| Compound | Method | N-Cl internuclear distance to the outgoing ligand in the undissociated reactant [Å] | Σ(Wiberg-Mayer bond orders) to the leaving ligand | Relaxed stretching force constant of the bond being broken [N/m] | sum of Bader atomic charges over the leaving ligand in the reactant [e] | Bond snapping energy (electronic, unrelaxed fragments) [kJ/mol] |
|---|---|---|---|---|---|---|
| the gas-phase reaction NH2Cl → NH2 + Cl | PBE0-D3(BJ) | 1.734 | 1.01 | 320 | -0.01 | 272 |